Sr2AlS8O28 in P21/c, no. 14; DFT (r2SCAN); enthalpy of formation -1.73 eV/atom
SrScAu2 in P4/mmm; DFT (r2SCAN); enthalpy of formation -0.78 eV/atom
BaPt2Ga in Pmmn, no. 59; DFT (r2SCAN); enthalpy of formation -0.87 eV/atom
La2PdPt in Amm2, no. 38; DFT (r2SCAN); enthalpy of formation -1.07 eV/atom
Mn2Zr3Se8 in C2/m, no. 12; r2SCAN+rVV10; enthalpy of formation -1.32 eV/atom
Mn2Co4Zn3 in P-3m1, no. 164; DFT (r2SCAN); enthalpy of formation -0.04 eV/atom
InCrMo2O8 in P-3m1; r2SCAN+U; enthalpy of formation -1.90 eV/atom
(NH4)2Be2NiF8·6H2O in P21/c; r2SCAN+U+rVV10; enthalpy of formation -1.54 eV/atom
Sc2Ni2Ge in Immm, no. 71; DFT (r2SCAN); enthalpy of formation -0.66 eV/atom
Y6InAs2Te3 in C2/m, no. 12; r2SCAN+rVV10; enthalpy of formation -1.52 eV/atom
C12H26Br2CaN6O8 in P-1; r2SCAN+rVV10; enthalpy of formation -0.62 eV/atom
Rb2TlNiF6 in R-3, no. 148; r2SCAN+U; enthalpy of formation -2.49 eV/atom